Calculated properties

r²SCAN run on TaCoRhPd (Pmmm) finished: Co quadrupolar coupling constant C_Q (absolute value) = 13.3 MHz, highest NQR transition frequency for Co = 2.70 MHz, main component V_zz of the EFG tensor at Rh = -3.90 ×10²¹ V/m², quadrupole asymmetry parameter for rhodium = 0.12, main component V_zz of the EFG tensor at Pd = 3.27 ×10²¹ V/m², quadrupole asymmetry parameter for palladium = 0.48
r²SCAN run on BaLaMnN4 (P2_1/m) finished: ⟨q_Bader⟩(Ba) = 1.51 e, ⟨q_Bader⟩(La) = 1.96 e, ⟨q_Bader⟩(Mn) = 1.57 e, ⟨q_Bader⟩(N) = -1.26 e
r²SCAN run on Pt3Cu3Ga2 (Pmmm) finished: free-carrier plasma energy without interband screening = 5.01 eV, minimum principal-axis bare plasma energy ħω_p,min = 3.96 eV, lowest plasmon energy = 15.48 eV, −ε_1/ε_2 at 633 nm = 0.34, fraction of incident sunlight absorbed by an opaque specimen = 36 %, fraction of daylight transmitted by a 10-nm-thick film = 24 %
r²SCAN run on A-type gadolinium(III) oxide finished: mean Bader atomic volume of gadolinium = 14.6 Å^3, mean Bader atomic volume of oxygen = 13.9 Å^3
r²SCAN run on ScIr7 (Fm-3m) finished: main component V_zz of the EFG tensor at Sc = 0.00 ×10²¹ V/m²
r²SCAN run on Sc2TiMnSi2 (P-4m2) finished: mean Bader atomic volume of scandium = 11.9 Å^3, mean Bader atomic volume of titanium = 11.2 Å^3, mean Bader atomic volume of manganese = 15.6 Å^3, mean Bader atomic volume of silicon = 26.8 Å^3
r²SCAN+rVV10 run on K3LaEr2Se6 (C2/m) finished: electron effective mass along [010] = 0.52 m₀, electron effective mass at 3° from the a axis = 0.53 m₀, electron effective mass at 3° from c* = 0.71 m₀
r²SCAN run on Hf4Nb2C3S3 (C2/c) finished: ΔE_f = -1.31 eV atom⁻¹